Simulation summary

* BaPtZnIn (R3m): r²SCAN+SOC ΔH_f -0.6 eV/atom